Calculated properties

compound	system	theory	remark	result
amorphous SiO2 with 4.1 OH per nm²	band of the O-H stretch of hydrogen-bonded OH bonded to Si (the highest in wavenumber of 3 such; one mode per cell) at the reacting site before the step O-H* + HfCl4 → O-HfCl3* + HCl, 1.5 nm² cell	rev-vdW-DF2	such values missed their lab check in r2SCAN+rVV10; one small patch, and a learned potential made the glass	band position (harmonic approximation) 3517 cm⁻¹
otherwise hydrogen-terminated Si(110) surface	band of the bend of GeH bonded to three Si (2 modes per cell) at the reacting site before the step Cl* + H* → HCl(g) (at two bonded surface atoms (Si-Cl and Ge-H)), A$_{cell}$ = 1.3 nm²	r2SCAN+rVV10	-	harmonic vibrational frequency (intensity-weighted average) 583 cm⁻¹; harmonic frequency with H replaced by D 423 cm⁻¹